tetragonal NbO$_6$RuSr$_2$ [P4/mmm] | PW91 | net magnetic moment μ 0.12 μB per atom
TiBiAl2O6 [P4/mmm] | r2SCAN | net magnetic moment μ 0.10 μB per atom
CrMoCN [P3m1], +2% biaxial strain in the (0001) plane | r2SCAN | net magnetic moment μ 0.22 μB per atom
H2MnO2 [C2/m] | LDA | net magnetic moment μ 0.00 μB per atom
Mn2NH [R-3m], fixed Mn2NF cell | HSEsol | net magnetic moment μ 2.43 μB per atom
La2MnSnO6 [C2/m], +2% uniaxial strain along [100], other dimensions held | PBEsol | net magnetic moment μ 0.50 μB per atom
Re$_3$SSe$_5$, 2D form | r2SCAN | net magnetic moment μ 0.25 μB per atom
tetragonal CuN$_2$RbSc [P$\bar{4}$m2] | PBE | net magnetic moment μ 0.13 μB per atom